First-principles data

| formula | space group | case | theory | remark | result | measured |
|---|---|---|---|---|---|---|
| Ga2O3 | Pbcn, #60 | - | DFT (r2SCAN) | - | mean high-frequency relative permittivity 4.203; long-wavelength index of refraction (isotropic average) 2.050 | Ga2O3 (C2/m): refractive index = 1.93; Ga2O3 (β, C2/m): electronic permittivity = 3.6 |
| TaTiSiC3 | P3m1, #156 | - | hybrid DFT (HSE06) | - | E_f -0.10 eV per atom | - |
| PbSn3S4 | Cmmm | - | optB88-vdW | - | volume per atom 26.1 Å³ per atom | - |
| tI16-B2CO | - | - | DFT (r2SCAN) | - | low-frequency dielectric constant 13.2 | - |
| In3Al2P2Sb3 | R3m | on the lattice of Ga3Al2P2Sb3 | DFT (r2SCAN) | - | near-Fermi-level density of states (DOS, window half-width ≈ 0.2 eV) 0.093 states/eV per atom | - |
| tetradymite-type Bi2Te2Se | R-3m | +1.5% uniaxial strain along [1-100] | DFT (LDA) | - | volume per atom 31.3 Å³ per atom | - |
| W3Ge | Pm-3n, #223 | - | hybrid DFT (HSE06) | - | E_f 0.17 eV per atom | - |
| Au2CdSiTe4 | I-42m, #121 | - | hybrid DFT (HSE06) | - | calculated smallest valence-to-conduction band gap at the same k-point 0.342 eV | - |
| KNa2As | Fm-3m, #225 | - | SevenNet-l3i5+D3(BJ) (machine-learned potential) | - | shear modulus (VRH average) 12.97 GPa; Young's modulus (Voigt–Reuss–Hill average) 33.32 GPa; C11 38.55 GPa; C12 19.44 GPa; C44 15.91 GPa; Poisson's ratio (Hill) 0.285 | - |
| ZrNiSi | P63mc, #186 | lattice fixed to that of TiNiSi | DFT (LDA) | - | near-Fermi-level density of states (DOS, window half-width ≈ 0.2 eV) 0.249 states/eV per atom | - |
| Ti3Pt3Ge2Sn | I-4m2 | - | DFT-PBEsol | without LO-TO splitting | ω_max(Γ) 285 cm-1 | - |
| ordered PbS0.5Te0.5 | R-3m, #166 | - | WC | - | calculated E_gap 0.40 eV | - |
| Mg2ScWS5O | P1, #1 | - | DFT-PBEsol | - | E_f -1.34 eV per atom | - |
| Sr2LaFeO6 | Fm-3m, #225 | - | DFT (r2SCAN) | not the ground state; doubtful: two programs disagree under PBEsol | lowest q = 0 optical phonon frequency ν_opt (minus sign if imaginary) -159.6 cm-1 | - |
| ScRu2P2 | I4/mmm, #139 | - | hybrid DFT (HSE06) | - | near-Fermi-level density of states (DOS, window half-width ≈ 0.2 eV) 0.281 states/eV per atom; shear modulus (VRH average) 112.9 GPa; Young's modulus (Voigt–Reuss–Hill average) 287.4 GPa; C11 367.9 GPa; C12 149.5 GPa; C13 126.2 GPa | - |
| ordered Rb0.5Cs0.5YS2 | P-6m2, #187 | - | hybrid DFT (HSE06) | without LO-TO splitting | ω_max(Γ) 313 cm-1 | - |